Simulation summary

With r2SCAN, we obtain for cubic KBH<sub>4</sub> in No. 216 (+2% uniaxial strain along [110], other dimensions held) a hole mass (harmonic mean over directions) of 1.592 m_e, an energy relative to the unstrained cell of 0.274 meV/atom and a uniaxial stress, positive in tension of 0.572 GPa.